1. calcium fluoride (CaF₂) [I4/mmm, No. 139], neutral Cu interstitial defect (Cuᵢ), in-plane strain: +1% biaxial, plane: (001), cell size: 24 atoms, μ_Ca at the Ca-rich limit: DFT (PBE) formation enthalpy 5.15 eV
2. CdZn₂O₃ [Cmc2₁, No. 36], neutral O monovacancy (V_O) (site 2 of 3), 24-atom supercell, referenced to the pure elements: DFT (PBEsol) formation enthalpy 2.98 eV